Calculations on the 3C polytype of SiC containing 10^20.4 Al dopant atoms/cm³ after 2000 °C growth in a 10^−1 bar hydrogen ambient with anion share 1 followed by annealing at 1200 °C with VASP (PBEsol with hybrid band edges) (remark: hydrogen from H2 or its compound with the anion, whichever gives it the lower chemical potential; in holes, at the solubility limit) yield a log₁₀ of the upper limit on doping in cm⁻³ of 19.99.
With r2SCAN, we obtain for the (001) surface of YTa5Ru4 (P4/mmm) (another cut) a surface energy γ of 1.91 J/m^2.
Calculations on SnSe with K impurities at 10^17.5 cm⁻³, grown at 700 °C under conditions corresponding to 1 on a scale from anion-poor (0) to anion-rich (1) with VASP (PBEsol with hybrid band edges) yield a log10 p (cm^-3) of 19.75, a log10 of the compensating charge density in e/cm³ of 15.94 and a chemical-potential supersaturation of -0.514 eV.
Calculations on a (0001)-oriented hexagonal CsPtSb surface (P63/mmc) with PBE yield a work function φ of 1.51 eV.
Calculations on gallium-doped Ge–10% Si alloy grown at 800 °C with a dopant concentration of 10^20.1 cm⁻³ with our DFT code (r2SCAN) yield a log10 p (cm^-3) of 20.10, a log10 concentration at the solubility limit (at./cm³) of 20.86 and a chemical-potential supersaturation of -0.527 eV.
With PBE, we obtain for orthorhombic Y3In5 (Cmcm) a formation enthalpy of -0.50 eV/atom.
Calculations on the (100) surface of La2Pd2Cd (P4/mbm) with r2SCAN yield a work function φ of 3.43 eV.
With our DFT code (PBEsol), we obtain for AlN: AlN with 1 C and 2 O added, and 2 N removed, in charge state −2, structure 11a5a7 a total energy change from the initial state of -0.35 eV.
With r2SCAN, we obtain for YbPt2Si2 (I4/mmm) an average volume per atom of 17.1 Å³/atom.
Calculations on cubic Tl3NbS4 (I-43m) with r2SCAN+rVV10 yield an average volume per atom of 27.8 Å³/atom.
With r2SCAN+rVV10, we obtain for hexagonal InMo3Se3 (P63/m) a mass per unit volume of 6.92 g/cm3, an energy above the lowest-energy combination of other phases of 6 meV atom⁻¹ and an E_coh per atom of 4.61 eV/atom.
Calculations on orthorhombic PbYCuS3 (Pnma) with r2SCAN+rVV10 yield a me* of 0.77 m_e.
Calculations on MgO (Fm-3m) with HSE06 yield a calculated smallest valence-to-conduction band separation at the same k-point of 6.61 eV. Measurements on it find a band gap of 7.8 eV (rock-salt, approximate).
With r2SCAN, we obtain for a neutral vacancy on the titanium sublattice in hexagonal TiPt3 (P63/mmc) (in the titanium-rich limit) a formation enthalpy of 4.31 eV.
Calculations on ThCr2Si2-type SmIr2Si2 with PBEsol yield an average volume per atom of 16.5 Å³/atom.
Calculations on Li4B3N3Te2 (P321) with HSE06 with spin-orbit coupling yield a HSE06 Rashba coefficient αR at the CBM of 0.03 eV Å, a ΔE_valley (VBM, HSE06) of 0.000 meV and a difference between the minimum direct gap and the fundamental gap (HSE06+SOC) of 0.10 eV.
Calculations on a (0001)-oriented trigonal Pb2GeSiO6 surface (P-31c) (against: CdTe) with HSE06, as a correction to r2SCAN+rVV10 yield an IP_HSE06 of 5.01 eV and an EA (HSE06) of 1.45 eV.
With r2SCAN, we obtain for cubic AlH3 (Fd-3m) a mass per unit volume of 1.09 g/cm3, an energy above the lowest-energy combination of other phases of 10 meV atom⁻¹ and an E_coh per atom of 2.71 eV/atom. Experimentally, AlH3 (R-3c) has a density of 1.48 g/cm³ and a cohesive energy of 2.67 eV per atom.
With r2SCAN+rVV10, we obtain for Sr3IrC (Cmcm) a mass per unit volume of 4.45 g/cm3 and an E_coh per atom of 4.38 eV/atom.
Calculations on tetragonal GdCu2Sn2 (P4/nmm) with r2SCAN yield a mass per unit volume of 8.49 g/cm3, an energy above the lowest-energy combination of other phases of 20 meV atom⁻¹, an E_coh per atom of 4.04 eV/atom and a density of states at the Fermi energy of 0.30 per eV per atom.
Calculations on a (001)-oriented tetragonal Hf2Pd surface (I4/mmm) with r2SCAN yield a work function φ of 4.37 eV.
With r2SCAN, we obtain for tetragonal RaNiSi (P4/nmm) an average volume per atom of 28.6 Å³/atom.
Calculations on trigonal Na3TbCl6 (P-3c1) (element: Na, temperature: 600, vacancies: 2) with PET-OMat, by classical dynamics yield a log10 Na self-diffusivity (or upper limit) in MD simulations with a universal machine-learned force field at T = 600 K and 2% Na-site vacancy concentration of -4.68 cm²/s, a log₁₀ Na-ion conductivity (or upper bound) at 600 K with 2% Na vacancies from MD with a universal interatomic potential of 0.01 S/cm and an activation energy of sodium self-diffusion with 2% vacancies on the sodium sublattice from molecular dynamics with a universal machine-learning interatomic potential of 0.23 eV.
With r2SCAN, we obtain for rhombohedral LaOF (R-3m) an electronic dielectric permittivity εel (r2SCAN meta-GGA) of 3.42.
Calculations on CrIr3 (Pm-3m) (no spin) with PBE yield a mass per unit volume of 18.90 g/cm3, an E_coh per atom of 6.71 eV/atom and a density of states at the Fermi energy of 1.12 per eV per atom.
Calculations on Na2Y3Au4 (I4/mmm) with r2SCAN+rVV10 yield a mass per unit volume of 8.59 g/cm3, an E_coh per atom of 4.06 eV/atom and a density of states at the Fermi energy of 0.459 per eV per atom.
With PBE, we obtain for cubic ordered Mg0.5Cd0.5Pt3 (Fm-3m) a mass per unit volume of 16.91 g/cm3, an energy above the lowest-energy combination of other phases of 17 meV atom⁻¹, an E_coh per atom of 4.81 eV/atom and a density of states at the Fermi energy of 1.10 per eV per atom.
Calculations on La2Pt (Pnma) with r2SCAN yield an average volume per atom of 31.9 Å³/atom.
Calculations on monoclinic HgFe12O13Cl12 (Pm) with r2SCAN+U yield a total magnetic moment per atom of 0.00 μB/atom.
Calculations on cubic ZrNi4In (F-43m) with r2SCAN yield a total magnetic moment per atom of 0.04 μB/atom.
With r2SCAN, we obtain for trigonal Pb3ZnGe4SiO14 (P3) an average volume per atom of 13.4 Å³/atom.
With VASP (PBEsol), we obtain for a solid solution of 30 mol% GaAs in GaSb, Zn-doped at a level of 10^20.3 cm⁻³, grown under hydrogen (10^−1 bar, 500 °C, anion share 0.6) and thermally annealed at 400 °C a log10 p (cm^-3) of 20.30, an acceptor binding energy of 0.0137 eV, a log10 concentration at the solubility limit (at./cm³) of 20.57 and a chemical-potential supersaturation of -0.168 eV.